Simulation summary

Within DFT-PBEsol, WRh3 (Pm-3m) is found to have a formation energy of -0.25 eV per atom. PtSeTe (P21/m) was studied in HSE12, where its calculated band gap equals 0.00 eV. Within DFT-PBEsol, a (0001)-oriented surface of WCuAl (P3112) (6.4 Å film) is found to have a calculated band gap of 0.00 eV. A neutral Ni-on-As antisite in Rb2NiAs2 (Cmcm) (30-atom cell) was studied in DFT-PBEsol, where its net spin moment of the cell equals 1 μB and its largest spin moment on one atom equals 0.254 μB. Mg incorporated on the Mn sublattice (Mg_Mn) in Heusler MnCo2Sn (1 in 8) was studied in DFT-PBEsol, where its substitution energy equals 0.18 eV. Within PET-OMAD-S (machine-learned potential), Mg2AlNb6C3 (Cm) is found to have a bulk modulus of 131 GPa. A (001)-oriented surface of FePt2Ni6 (C2/m) (14.4 Å film) was studied in DFT-HSE06, where its net magnetic moment equals 1.02 μB per atom. A neutral Li interstitial in ZrSn3S7Se (P3m1) (36-atom cell) was studied in DFT (LDA) (remark: doubtful), where its calculated widest gap near the Fermi level equals 0.583 eV. Within DFT (LDA), a (100)-oriented surface of FePt2Ni (I-4m2) (7.4 Å film) is found to have a net magnetic moment of 1.09 μB per atom. Within DFT-PBEsol, a (100)-oriented surface of Zr2Ni2Sn (P42/mnm) (10.5 Å film) is found to have a work function of 3.67 eV. A (010)-oriented surface of GeSi3C3Sn (Amm2) (10.3 Å film) was studied in DFT-PBEsol, where its surface energy equals 1.43 J/m². Within vdW-DF3-opt2, Zr incorporated on the Sc sublattice (Zr_Sc) in BaSc2Te4 (Cmcm) (1 in 8) is found to have a calculated gap between filled and empty levels of 0.000 eV. Within DFT-r2SCAN, a (100)-oriented surface of Ti4Al (Imma) (8.8 Å film) is found to have a surface energy of 2.07 J/m². A (100)-oriented surface of Hf3CSb (Cmcm) (3.5 Å film) was studied in rev-vdW-DF2, where its calculated band gap equals 0.00 eV. Within r²SCAN+SOC, a (10-10)-oriented surface of ZrPo (P63/mmc) (9.8 Å film) is found to have a density of states within about 0.2 eV of the Fermi level of 0.677 states/eV per atom. CoAl6 (Fmmm) was studied in r²SCAN-L, where its density of states within about 0.4 eV of the Fermi level equals 0.405 states/eV per atom. Within DFT-HSE06, a (10-11)-oriented surface of CoPd (R-3m) (9.1 Å film) is found to have a calculated band gap of 0.00 eV. When bulk Pd0.5Co0.5 (alloy) is measured, the band gap is 0 eV (metallic, no gap). Within DFT-r2SCAN, Ge incorporated on the Si sublattice (Ge_Si) (5-fold site) in SrPdSi3 (I4mm) (1 in 27) is found to have a density of states within about 0.4 eV of the Fermi level of 0.313 states/eV per atom. Within BEEF-vdW, a neutral Ga self-interstitial (Ga_i) in HfCo2Ga (P63/mmc) (32-atom cell) (remark: doubtful: the cells may be in different spin or electronic states, so their differences needn't come from the stated change) is found to have a density of states within about 0.4 eV of the Fermi level of 0.807 states/eV per atom and a net spin moment of the cell of 5.783 μB. Mg2GeO4 (Pbam) was studied in rigid-ion Morse (force field), where its lowest optical phonon at the zone centre (negative if imaginary) equals 111.2 cm⁻¹. A neutral Cu monovacancy (V_Cu) in KCuTe (P-6m2) (24-atom cell) was studied in DFT-r2SCAN (remark: doubtful), where its net spin moment of the cell equals 0.168 μB and its largest spin moment on one atom equals 0.019 μB. Within DFT-HSE06, La incorporated on the Ba sublattice (La_Ba) in BaIrCu (C2/m) (1 in 12) is found to have a substitution energy of -0.78 eV. Within DFT-HSE06, a (100)-oriented surface of PuOF (P4/nmm) (9.8 Å film) (remark: doubtful) is found to have a calculated band gap of 2.00 eV. The (010) surface of α-PbO2 (Pbcn) (8.9 Å film) was studied in DFT-r2SCAN, where its mean distance to the nearest neighbour equals 2.112 Å, its distance between the film's outermost nuclei equals 7.858 Å and its shortest distance between two atoms equals 2.088 Å.